Calculated properties

| Crystal | Space group | System | Method | Remark | Result |
|---|---|---|---|---|---|
| (11-20)-oriented rhombohedral lanthanum oxyfluoride surface | - | film thickness 4.0 Å | PBEsol | - | electron affinity 1.29 eV |
| SnGeSe2 | #26 | 2D sheet, 1 monolayer | PBE | doubtful | electron affinity 3.40 eV |
| (10-10)-oriented magnesium telluride surface | #186 | film thickness 3.9 Å | PBEsol | - | surface energy 0.31 J/m² |
| Hf3Si3N8 | R3 | Ge substituting for N (next to 2 Si), 1 in 16 | PBEsol | - | net spin moment of the cell 1 μB; largest spin moment on one atom 0.315 μB |
| ZrRuP | Pnma | - | PBE | - | density of states within about 0.4 eV of the Fermi level 0.549 states/eV per atom |
| (11-20)-oriented GaAlN2 surface | #156 | film thickness 7.9 Å | PBE | - | mean distance to the nearest neighbour 1.873 Å; distance between the film's outermost nuclei 6.465 Å; shortest distance between two atoms 1.804 Å |
| ScInAl2N4 | #82 | substitutional Cd impurity at the Al site (site 1 of 2), -1% equibiaxial strain parallel to (001), Cd doping level 25% | LDA | - | net spin moment of the cell 0.991 μB; largest spin moment on one atom 0.229 μB |
| Ti2CSi | Pmn21 | (100) surface, 6.0 Å film | r2SCAN+rVV10 | - | computed band gap 0.00 eV |
| Rh3Al | #194 | - | LDA | - | density of states within about 0.4 eV of the Fermi level 1.001 states/eV per atom |
| In6As5Sb | #8 | - | PET-OMAD-S (machine-learned potential) | - | elastic Debye temperature 224.9 K |
| (100)-oriented D023-ZrGa3 surface | - | film thickness 8.0 Å | r2SCAN | - | density of states within about 0.2 eV of the Fermi level 0.330 states/eV per atom |
| LaGd3Pt4Bi4 | #215 | - | r2SCAN | - | volume 26.1 Å³ per atom |